OH-terminated α-cristobalite SiO$_2$(101) with 4.9 single Si-OH groups per nm², band of the bend of OH bonded to Hf and Si (one mode per cell) at the reacting site before the step O-HfBr3* + H2S → O-HfBr2(SH)* + HBr (earlier: HfBr4 binds at O-H and loses Br as HBr), 1.6 nm² per periodic cell / PBEsol (remark: such values missed their lab check in r2SCAN+rVV10) / harmonic frequency ω 1151 cm⁻¹
non-crystalline In–Ga–Zn oxide with [In]:[Ga]:[Zn] = 10:1:1, O atom (bonded to 3 In and 1 Zn; 2.88 Å from the defect) at an O vacancy holding one H (charge +1; as H on metal; the missing O was bonded to 3 In and 1 Zn; nearest metals In at 2.2 Å, In at 2.3 Å, Zn at 2.7 Å, In at 2.7 Å and Zn at 3.6 Å) / HSE06 on r2SCAN geometries (remark: such values missed their lab check; a learned potential made the glass) / ¹⁷O quadrupolar coupling constant C_Q 3.20 MHz
unmodified α-Al$_2$O$_3$(0001) surface, etch step Cl2(g) → Cl (on 1 Al) + Cl (on 1 O), with the surface's O-Al formed (Cl2 breaking its Cl-Cl bond), 1.37 nm² slab cell / transition-state theory on HSE06-D3(BJ)//r2SCAN+rVV10 (remark: not checked against measurements) / log10 of the gas-surface reaction rate per open site in s⁻¹ at 1 Torr and 25 °C, gas phase as the initial state 4.2 / log10 of the gas-surface reaction rate per open site in s⁻¹ at 1 Torr and 250 °C, gas phase as the initial state 3.3 / log10 of the gas-surface reaction rate per open site in s⁻¹ at 1 Torr and 600 °C, gas phase as the initial state 3.0 / lg(k/s⁻¹) at 25 °C, reactant already adsorbed 5.7 / lg(k/s⁻¹) at 250 °C, reactant already adsorbed 8.5 / lg(k/s⁻¹) at 600 °C, reactant already adsorbed 10.1
Pt(111) (clean surface), I atom (bonded to 3 Pt of the surface; one of 2 alike) of reacted SiH2I2 (split into SiH (on Pt), H (on Pt) and 2 × I (on Pt)), coverage = 0.94/nm2 / PBEsol ΔSCF on r2SCAN+rVV10 geometries (remark: not checked against measurements; other products may be lower) / I 3d5/2 BE shift (after adding the work function of the surface without adsorbates, reference: I attached to Si in SiH$_2$I$_2$ vapor) -1.18 eV
amorphous InGaZnO$_4$ slab bearing 6.9 OH per square nanometer of surface, band of the bend of OH bonded to Ga and In (the 2nd highest in wavenumber of 3 such; one mode per cell) at the reacting site before the step O-H* + O-SiH2(NEt2)* → (O)2SiH2* + HNEt2 (earlier: SiH2(NEt2)2 binds at O-H and loses NEt2 as HNEt2), 1.2 nm² per periodic cell / PBEsol (remark: such values missed their lab check in r2SCAN+rVV10; one small patch, and a learned potential made the glass) / harmonic frequency ω 1045 cm⁻¹
zinc-blende InP (F-43m), N on P's site next to S on P's site, charge +1, Cs symmetry, local vibrational mode: the 2nd highest of 3 / r2SCAN / proportion of the vibrational mode's kinetic energy localised on the nitrogen of the defect 0.94 / angle between ⟨110⟩ and the displacement of the defect N atom 0 degrees
hydroxylated monoclinic HfO2(-111), with 2.3 terminal OH and 2.3 bridging OH per nm², reaction O-H* + GeBr4 → O-GeBr3* + HBr (first ligand exchange), 1.31 nm² cell / rev-vdW-DF2//r2SCAN+rVV10 (remark: not checked against measurements; other bonds change too) / E$_{ads}$ before reaction (negative = bound) -0.98 eV / energy of the separated products relative to the separated reactants -0.20 eV / relative energy of the adsorbed product state before desorption (separated reactants = 0) -0.64 eV / E$_{des}$ of the gas-phase product 0.44 eV
amorphous Ga-Zn mixed oxide with a molar Ga-to-Zn ratio of 5:1, O atom (bonded to 3 Ga and 1 Zn; 3.54 Å from the defect) at interstitial H (charge -1; as a hydroxyl; nearest metals Ga at 2.4 Å, Ga at 2.5 Å, Ga at 2.6 Å, Ga at 2.6 Å and Ga at 2.9 Å) / r2SCAN (remark: not checked against measurements; a learned potential made the glass; metals trap two of the electrons; includes a lasting rearrangement of the glass; without the cell's charged background, about 0.2 eV higher per unit of positive charge; with the core hole its sign may differ) / O 1s binding energy shift without final-state effects, relative to the O average in the defect-free film 0.38 eV / initial-state O 1s core-level shift (CLS) from the same atom's binding energy in the pristine structure -0.07 eV